Q: What does HSE06 give for a N$_{\mathrm{O}}$-N$_{\mathrm{O}}$ pair in monoclinic ZrO$_2$ (P2$_1$/c) (charge -1, spin 1/2, on the O site with 4 Zr at a mean 2.21 Å and the O site with 4 Zr at a mean 2.21 Å, about Ci symmetry, nucleus: O with 4 Zr at 2.15 to 2.26 Å, 2.73 Å from the atom with the most spin, mean of 2 alike) (remark: this charge is never the stable one)?
A: The principal ¹⁷O hyperfine value (smallest in size) is 0.01 MHz, the principal ¹⁷O hyperfine value (middle in size) is 0.48 MHz, the principal ¹⁷O hyperfine value (largest in size) is -3.18 MHz and the core-polarization part of the isotropic ¹⁷O hyperfine coupling is 0.77 MHz.